Calculations on the band of the O-H stretch of hydrogen-bonded OH bonded to two Hf (the 3rd highest in wavenumber of 3 such; one mode per cell) at the reacting site after the step (O)2HfCl2* + H2O → (O)2HfCl(OH)* + HCl (earlier: HfCl4 binds at O-H and loses Cl as HCl, then the grafted group loses Cl as HCl to another O-H) on hydroxylated ($\bar{1}$11) surface of monoclinic HfO$_{2}$ with 2.3 terminal OH/nm² and 2.3 bridging OH/nm² (1.3 nm² cell) with rev-vdW-DF2 (remark: the product may have lower forms) yield a mean length of the bonds involved in the stretch of 1.012 Å.
Calculations on chemical (antisite) disorder in TiSi$_{2}$ (titanium disilicide) (Cmcm) (long-range order parameter 0.91, where 1 is ordered and 0 random) with DFT (PBEsol) yield a DOS at E$_{F}$ of 0.32 states/(eV atom) and a total energy per atom referenced to the perfect lattice of 0.091 eV per atom.